DFT results

| Formula | Case | Theory | Remark | X-ray absorption cross-section σ at O K-edge peak 1 of 3 [Mb] | σ$_{peak}$ (O K-edge, 2nd of 3 peaks) [Mb] | σ$_{abs}$ at the 3rd of 3 O K-edge peaks [Mb] |
|---|---|---|---|---|---|---|
| InGaZnO$_{4}$ in the amorphous state | O atom (neighbours Ga at 1.83 Å (which has 4 O), Zn at 1.90 Å (4 O), In at 2.17 Å (5 O)), defect-free, quenched sample 4, 1 eV broadening, energy scale calibrated to ZnO's measured peak | r²SCAN with a full core hole | not checked against measurements; a learned potential made the glass | 0.99 | 0.88 | 0.35 |